Compound  Symmetry  Case  Method  Remark  Result
orthorhombic CuGe<sub>2</sub>As<sub>3</sub>(010) surface  Imm2  5.9 Å film  PBEsol  -  E<sub>vac</sub> − E<sub>F</sub> 4.84 eV
tetragonal Zn<sub>2</sub>ZrY(110) surface  P4/mmm  9.6 Å film  HISS  doubtful: it includes the strain energy of another functional's geometry  surface energy per unit area 1.40 J/m^2
Ir2Co3Ag  P3m1  (11-20) surface, 4.0 Å film  PBEsol  -  DOS within ~0.2 eV of E<sub>F</sub> 1.229 states/eV per atom; spin polarisation near the Fermi level -22.33 %; highest spin magnetic moment among all atomic sites 1.928 μ_B
rhombohedral Au<sub>3</sub>NiAs<sub>8</sub>  R-3  neutral arsenic vacancy (V<sub>As</sub>) (next to 1 As, 2 Au and 1 Ni), 24-atom cell, from the pure elements  PBEsol  -  defect formation energy 1.45 eV
monoclinic GeSi<sub>7</sub>C<sub>7</sub>Sn  Cm  neutral carbon vacancy (V<sub>C</sub>) (site 5 of 7), 48-atom cell, from the pure elements  PBEsol  -  defect formation energy 1.38 eV
tetragonal PtPdCaGe<sub>2</sub>  I-4m2  -  HSE06  doubtful: it includes the strain energy of another functional's geometry  formation enthalpy -0.82 eV/atom
tetragonal Zr<sub>2</sub>N  I4<sub>1</sub>/amd  -  PBEsol  -  volume 16.0 A^3/atom
orthorhombic CoFeB<sub>2</sub>  Pmc2<sub>1</sub>  -  PBEsol  -  volume 7.6 A^3/atom
ZrSn4S2Se8  P3m1  Te substituting for Se (site 5 of 8), 1 in 24  LDA  doubtful: it includes the strain energy of another functional's geometry  substitutional energy 0.58 eV
In3Se4  P-43m  -  r2SCAN  -  a-axis lattice constant 6.028 Å
rhombohedral ordered GeSe<sub>0.5</sub>Te<sub>0.5</sub>(11-20) surface  R3m  6.1 Å film  HSE06  -  nearest-neighbor distance averaged over all atoms 2.544 Å; film thickness (nucleus to nucleus) 4.122 Å; minimum nearest-neighbour distance 2.320 Å
monoclinic WMo<sub>3</sub>Nb<sub>4</sub>B<sub>4</sub>  Cm  -  PET-MAD-S 1.6 (machine-learned potential)  -  aggregate shear-wave velocity V<sub>S</sub> 4.062 km/s; θ<sub>D</sub> from elastic constants 570.5 K
monoclinic Si<sub>2</sub>C<sub>3</sub>  Cm  neutral carbon vacancy (V<sub>C</sub>) (site 2 of 6), 50-atom cell, Si-rich  rVV10  doubtful: it includes the strain energy of another functional's geometry  defect formation energy 3.44 eV
D03 GaFe<sub>3</sub>  -  iron-site osmium (Os<sub>Fe</sub>) (next to 8 Fe), 1 in 24  r2SCAN  -  DOS within ~0.4 eV of E<sub>F</sub> 0.756 states/eV per atom; spin polarisation near the Fermi level -55.10 %; total spin moment per cell 60.39 μ_B; highest spin magnetic moment among all atomic sites 2.773 μ_B
trigonal CaGeSeO<sub>6</sub>  P312  -  HSE06  doubtful  directionally averaged hole effective mass (harmonic mean) 5.187 m_0
rhombohedral BaS  R-3m  neutral barium vacancy (V<sub>Ba</sub>), under +0.8% of biaxial strain in the (111) plane, 32-atom cell  PBEsol  -  average outward relaxation of the first-neighbor shell around the defect 0.167 Å; displacement d<sub>max</sub> of the most displaced host atom 0.167 Å
monoclinic ZnCd<sub>5</sub>Se<sub>4</sub>Te<sub>2</sub>  Cm  neutral cadmium vacancy (V<sub>Cd</sub>) (site 5 of 5), 36-atom cell, from the pure elements  PET-OMat-S (machine-learned potential)  -  defect formation energy 2.54 eV
MgCd3SeSTe2  Cm  -  r2SCAN  -  B<sub>0</sub> 47 GPa
tetragonal Ir<sub>8</sub>Nb  I4/mmm  neutral iridium vacancy (V<sub>Ir</sub>) (next to 11 Ir and 1 Nb), 27-atom cell, Nb-rich  PBEsol  -  defect formation energy 2.53 eV
Ta4Pd  Fmmm  (010) surface, 9.0 Å film  rev-vdW-DF2  doubtful: it includes the strain energy of another functional's geometry  surface energy per unit area 2.55 J/m^2
monoclinic NiPdY<sub>4</sub>  C2/c  -  r²SCAN+rVV10  -  formation enthalpy -0.38 eV/atom
WMo3Se6Te2  P-6m2  neutral Xe interstitial, 36-atom cell, from the pure elements  PET-OMat-S (machine-learned potential)  doubtful: it includes the strain energy of another functional's geometry  defect formation energy 3.44 eV
rhombohedral SnCdNa<sub>2</sub>Br<sub>6</sub>  R3  neutral bromine self-interstitial (Br<sub>i</sub>), 30-atom cell  SCAN+rVV10  -  total spin moment per cell 0.998 μ_B; highest spin magnetic moment among all atomic sites 0.287 μ_B
Pt9Zn2Sn  P4/mmm  Au substituting for Pt (site 1 of 4), 1 in 18  MACE-MPA-0 (machine-learned potential)  -  substitutional energy 0.55 eV
tetragonal Pd<sub>2</sub>ScLa  P4/mmm  -  LDA  -  computed band gap 0.00 eV
FrNaH2  P4/nmm  (100) surface, 4.5 Å film  HISS  -  electron affinity (EA) 0.74 eV
Ba4SrCa3Te8  R-3m  -  r²SCAN+rVV10  -  directionally averaged hole effective mass (harmonic mean) 0.395 m_0
orthorhombic Sn<sub>2</sub>CaTe<sub>3</sub>  Immm  -  MS1  doubtful: it includes the strain energy of another functional's geometry  formation enthalpy -0.72 eV/atom
tetragonal RhSrGeSi<sub>2</sub>  I4mm  -  PBEsol  -  DOS within ~0.4 eV of E<sub>F</sub> 0.372 states/eV per atom
cubic PtErSb  F-43m  -  PBEsol  -  a-axis lattice constant 6.521 Å; density 11.59 g/cm^3; nearest-neighbor distance averaged over all atoms 2.824 Å; minimum nearest-neighbour distance 2.824 Å
Ag2Nb2Se5S  Amm2  -  HSE06  -  DOS within ~0.4 eV of E<sub>F</sub> 0.056 states/eV per atom
tetragonal Ag<sub>3</sub>PdHf<sub>2</sub>  P4mm  palladium-site copper (Cu<sub>Pd</sub>), 1 in 4  GAM  -  DOS within ~0.4 eV of E<sub>F</sub> 0.467 states/eV per atom